alpha-Cs2CdI4 (P21/m), Au substituting for Cd, 1 in 4 | optB86b-vdW (remark: doubtful: it includes the strain energy of another functional's geometry) | substitution energy E_sub: 2.25 eV
TiFeO₄ (I4̄m2), iron-site cobalt, substitution level 1/5 | r2SCAN+rVV10 | substitution energy E_sub: 1.14 eV
TiMo₂VS₈ (P3m1), sulfur-site phosphorus (site 2 of 8), substitution level 1/24 | HSE06+D3(BJ) | substitution energy E_sub: 2.56 eV
Sn₃PO₄F₃ (R3), phosphorus-site arsenic, substitution level 1/4 | DFT-PBEsol | substitution energy E_sub: 3.89 eV
D022 VAl₃, aluminum-site palladium (site 1 of 2), substitution level 1/27 | vdW-DF3-opt2 | substitution energy E_sub: 0.20 eV
ScIBr (P2₁/m), bromine-site sulfur, substitution level 1/8 | r2SCAN+D3(BJ)+SOC (remark: doubtful: it includes the strain energy of another functional's geometry) | substitution energy E_sub: -0.92 eV
Ti6Al2N (P-3m1), Ge substituting for Al, 1 in 6 | DFT-r2SCAN | substitution energy E_sub: -0.53 eV
Ga₇P₄Sb₃ (Cm), antimony-site silicon (site 1 of 3), substitution level 1/9 | DFT-r2SCAN | substitution energy E_sub: 0.29 eV
Mg₂In₉Ga (P4/mmm), magnesium-site tin, substitution level 1/4 | DFT-HSE06 | substitution energy E_sub: 0.45 eV
trirutile Ta₂VO₆, tantalum-site bismuth, substitution level 1/8 | DFT-HSE06 (remark: not the ground state) | substitution energy E_sub: 5.77 eV
Sc₂SbBi (Pbcm), bismuth-site germanium, substitution level 1/8 | DFT-PBEsol | substitution energy E_sub: 0.45 eV
SnGe3 (Cm), Si substituting for Ge (site 4 of 12), 1 in 36 | DFT-HSE06 (remark: doubtful: it includes the strain energy of another functional's geometry) | substitution energy E_sub: 0.14 eV
Ti₃Pt (Pm3̄n), titanium-site germanium, substitution level 1/24 | MACE-MPA-0 (machine-learned potential) | substitution energy E_sub: -0.12 eV
NaLaOsH6 (F-43m), Ca substituting for Na, 1 in 8 | DFT-HSE06 (remark: doubtful: it includes the strain energy of another functional's geometry) | substitution energy E_sub: 0.17 eV
Pb3CdTe4 (Cmmm), Li substituting for Pb (site 2 of 2), 1 in 12 | DFT-r2SCAN | substitution energy E_sub: -0.33 eV
TaZn₂ (P6₃/mmc), zinc-site mercury (6-fold site), substitution level 1/24 | MACE-MPA-0 (machine-learned potential) | substitution energy E_sub: 1.22 eV
NbSe₂ (P6₃/mmc), niobium-site platinum (site 2 of 2), substitution level 1/16 | rev-vdW-DF2 (remark: doubtful: it includes the strain energy of another functional's geometry) | substitution energy E_sub: 2.19 eV
Ga₇P₃As₄ (R3), gallium-site cadmium (site 3 of 3), substitution level 1/14 | DFT-HSE06 (remark: doubtful: it includes the strain energy of another functional's geometry) | substitution energy E_sub: 1.82 eV
NbW3Mo2C3 (P3m1), Mn substituting for Nb, 1 in 4 | DFT-r2SCAN | substitution energy E_sub: 1.89 eV
Zn₆STe₅ (Pm), zinc-site aluminum (site 5 of 6), substitution level 1/12 | DFT-PBEsol | substitution energy E_sub: 1.03 eV
Mn5Si3-type Y₅Si₃, silicon-site beryllium, substitution level 1/18 | DFT-HSE06 | substitution energy E_sub: 2.56 eV
double perovskite Ba₂ScSbO₆, antimony-site bismuth, substitution level 1/4 | DFT-r2SCAN (remark: doubtful) | substitution energy E_sub: 2.88 eV
hexagonal CrSi₂, silicon-site silver, substitution level 1/18 | SevenNet-l3i5 (machine-learned potential) | substitution energy E_sub: 2.23 eV
LaYIr2P2O2 (P4mm), S substituting for P (site 1 of 2), 1 in 8 | DFT-HSE06 | substitution energy E_sub: 0.76 eV